| compound | symmetry | system | method | remark | result |
|---|---|---|---|---|---|
| (001)-oriented ordered Hf0.5Zr0.5O2 surface | P21/c | film thickness 5.4 Å | PBEsol | doubtful: it includes the strain energy of another functional's geometry | surface energy 1.33 J/m² |
| (11-20)-oriented C2HfSi surface | R3m | film thickness 6.6 Å | HSE06@PBE | - | calculated band gap 1.62 eV |
| ordered CdTe0.75S0.25 | P-43m | - | PBEsol+D3(BJ) | - | volume 31.0 Å³ per atom |
| AsAuK2 | Cmcm | - | PBEsol | - | shear modulus (Hill average) 11.02 GPa; Young's modulus (Hill average) 28.49 GPa; highest zone-centre vibration of the computed cell 215.5 cm⁻¹; Poisson's ratio (Hill average) 0.293; longitudinal speed of sound in a polycrystal 2.731 km/s; transverse speed of sound in a polycrystal 1.478 km/s |